K2NaAlO3 (Cmme, No. 67) / r2SCAN / r2SCAN gap without the coupling: 3.83 eV
TlInF3 (I4/mmm, No. 139) / r2SCAN / r2SCAN gap without the coupling: 3.02 eV
KTlBeCl4 (P21/m, No. 11) / r2SCAN / r2SCAN gap without the coupling: 5.27 eV
AuSbO4 (Cc) / r2SCAN / r2SCAN gap without the coupling: 0.94 eV